First-principles data

V_O–N complex (2 N in place of 2 O next to the vacancy) near the a-SiO2/a-InGaZnO4 interface in model 2, 0.5 Å into the amorphous InGaZnO4 from interface 2
functional: r2SCAN meta-GGA
remark: one site in one model; a metastable level in HSE06; the glass itself may hold the carrier; involves a charge at which two N have bonded as N2 or its anion; a nearby site is lower; a lower state of another sort isn't counted; the defect moves or rebonds away from this site; includes a wider rearrangement of the stack; an unsure charge correction; the same calculation in HSE06 missed its lab check
(+4/+3) charge transition level above the a-InGaZnO4 VBM: 0.87 eV
(+3/+2) charge transition level above the a-InGaZnO4 VBM: 0.69 eV

(2×1) Ge(100) with Cl on every dimer atom, one each, after 4.7 nm⁻² of the Cl is displaced by F, 1.28 nm² cell
functional: r²SCAN+rVV10
remark: this method missed its lab check on level shifts
vacuum-referenced VBM of the slab's upper half: -6.95 eV
LUMO level of the upper half of the slab relative to vacuum: -5.62 eV

O vacancy near the SiO2/polar-Al0.25Ga0.75N interfaces, 4.4 Å into the amorphous SiO2 from interface 1, the metal face, (0001), of Al0.25Ga0.75N against SiO2, at a site bonded to 2 Si
functional: HSE06 hybrid DFT
remark: one site in one model
net spin moment of the cell at charge +2: 0.00 μ_B
minimum Si–Si distance across the vacancy (q = +2): 5.26 angstrom

reaction Rh(Cp)* → Rh* + (Cp)* on Rh(211)
functional: harmonic transition-state theory on RPBE//rev-vdW-DF2
remark: an adsorbate's ring lies on the surface, and has nearly left its metal
log10 k_fwd (s⁻¹) at 200 °C: 6.6
log10 k_fwd (s⁻¹) at 300 °C: 7.6
log10 k_fwd (s⁻¹) at 400 °C: 8.4

Si(100)-(2×1):H,NH2 (one of each per dimer, NH2 at the same end of every dimer in a row), band of the scissor of NH2 bonded to Si (4 modes per cell) at the reacting site before the step N-H* + MoO2Cl2 → N-MoO2Cl* + HCl, 1.2 nm² cell
functional: GGA-PBEsol
remark: not checked against measurements
IR band intensity per simulation cell (electric field along the surface normal): 37 km/mol

GaAs (F-43m) with Hg on 6.25% of the Ga sites (1.4×10²¹ cm⁻³), periodic array of neutral dopants, at the undoped r2SCAN lattice, no spin-orbit coupling
functional: r2SCAN meta-GGA
remark: not checked against measurements
spectral weight of the band crossing E_F after unfolding: 69 %
relative Hg weight in the band's Fermi-surface states: 8.2 %
pre-doping band weight on the replaced atom at E_F: 1.8 %

cerium-doped anatase TiO2 (I41/amd), 6.25% Ti-site substitution, 1.8×10²¹ cm⁻³, periodic array of neutral dopants, at the undoped r2SCAN lattice, no spin-orbit coupling
functional: HSE06 on r²SCAN geometries
remark: not checked against measurements
mean energy of the Ce f level in the conduction band (above the valence band edge): 4.62 eV
bottom of the Ce f level in the conduction band (above the valence band edge): 4.45 eV
top of the Ce f level in the conduction band (above the valence band edge): 4.95 eV
filling of the Ce f level in the conduction band: 0.0 %
share on Ce of the Ce f level in the conduction band: 59 %

wurtzite AlN [P63mc, no. 186], lithium at the aluminum position next to scandium at the aluminum position, charge +1, spin 3/2, about Cs symmetry, nucleus: Al with 4 N at 1.85 to 1.91 Å, 1.91 Å from the atom with the most spin, mean of 2 alike
functional: DD-PBE0 on HSE06 geometries
quadrupole coupling constant C_Q(²⁷Al): 5.04 MHz
net spin within the atom's Voronoi cell: -0.003 electrons

amorphous In-Ga oxide (In:Ga = 1:2), O atom (bonded to 2 In and 1 Ga; to 2 In and 2 Ga without the defect; 3.32 Å from the defect) at an O vacancy (charge +2; the missing O was bonded to 1 In and 2 Ga; nearest metals Ga at 2.1 Å, Ga at 2.2 Å, In at 2.9 Å, In at 3.3 Å and Ga at 3.4 Å)
functional: HSE06 on r²SCAN geometries
remark: such values missed their lab check; a learned potential made the glass
nuclear quadrupole coupling constant C_Q of ¹⁷O: 3.31 MHz

MgO [Fm-3m, no. 225], magnesium-site vacancy, net spin 4 μB at charge +2 and 3 μB at charge +1
functional: HSE06 hybrid DFT
remark: the spin is unsure; the carrier changes its orbital on the way; such barriers missed their lab check, and real ones can be far lower
hole capture barrier E_b (classical, CCD, initial charge state q = +1): 0.23 eV

substitutional nitrogen (N_O) with additional hydrogen near the a-Al2O3/a-InGaZnO4 heterointerface, 6.5 Å into the amorphous InGaZnO4 from interface 1
functional: HISS
remark: one site in one model; includes a wider rearrangement of the stack; the passivant doesn't stay bonded at the defect; not checked against measurements
H binding energy at fixed charge state q = +3 (free-atom reference, positive = bound): 3.00 eV
H binding energy at fixed charge state q = +2 (free-atom reference, positive = bound): 2.46 eV

decomposition of surface-bound MoCl5 to surface-bound MoCl4 and Cl on Mo(321) with 10.8 coadsorbed H atoms per nm², 1.11 nm² cell
functional: optB88-vdW//rev-vdW-DF2
remark: the same calculation in rev-vdW-DF2 missed its lab check on clean surfaces' barriers; it may split as it lands; the saddle has no imaginary mode on a rigid slab; the layer rearranges into a higher form than its reference, and a lower one may exist; further bonds break past the saddle
forward activation barrier from the adsorbed reactant: 0.27 eV

Si2N2O [Cmc21], O on N's site, net spin 0 μB at charge -1 and 1 μB at charge -2, in a metastable form at charge -2
functional: HISS
remark: one charge is never the lowest (negative U); this method missed its lab check
transition level ε(−1/−2) measured from the VBM: 7.38 eV
transition level ε(−1/−2) measured down from the CBM: 0.05 eV

amorphous 2:1:2 indium-gallium-zinc oxide, O atom (bonded to 1 Ga and 3 Zn; 2.85 Å from the defect) at an O vacancy (charge +2; the missing O was bonded to 1 In, 1 Ga and 1 Zn; nearest metals Ga at 1.9 Å, Zn at 2.0 Å, In at 2.6 Å, Ga at 3.3 Å and Ga at 3.3 Å)
functional: r2SCAN meta-GGA
remark: such values missed their lab check; a learned potential made the glass; includes a lasting rearrangement of the glass
nuclear quadrupole coupling constant C_Q of ¹⁷O: 3.14 MHz
asymmetry parameter η of the electric field gradient tensor: 0.80

one cadmium atom on an unsupported GaSe monolayer with one selenium vacancy on the upper side, at the transition state for passing through
functional: r²SCAN+rVV10
h above the central plane of the sheet: -5.27 angstrom
Cd Bader charge: 0.04 e
Hirshfeld magnetic moment of Cd: 0.00 μ_B
total magnetization: 0.0 μ_B
d_min(Cd–Se): 3.59 angstrom
energy required to deform the sheet: 1.54 eV

AlRh [Pm-3m, no. 221], potassium at the aluminum position
functional: RPBE on r²SCAN geometries
remark: not checked against measurements
heat of solution of potassium (references: bulk K and bulk Al): 5.58 eV